First-principles data

Within PET-OMAD-S (machine-learned potential), neutral antisite Si on the Ge sublattice (Si_Ge) (next to 4 Ge) in SnSi2Ge3 (space group P3m1) (24-atom supercell, elemental reference states) is found to have a formation energy of 0.07 eV.
Within DFT-LDA, a neutral O-site vacancy (V_O) (5-fold site) in KLiMnO2 (space group C2/m) (30-atom supercell, elemental reference states) is found to have a formation energy of 5.79 eV.